We ran r2SCAN+rVV10 on an m-ZrO2 (100) slab in vacuum (P21/c, 6 cation layers) (HF coverage of 2 per 28 Å² on each side) (remark: not checked against measurements) and found that its surface stress σ_s parallel to the 5.23 Å side of the cell (+ tensile, − compressive) is -0.56 N/m, its transverse surface stress (90° to the 5.23 Å cell axis, tensile > 0) is 1.06 N/m and its shear surface stress abs(f_12) (axis 1 along the 5.23 Å lattice vector) is 0.00 N/m.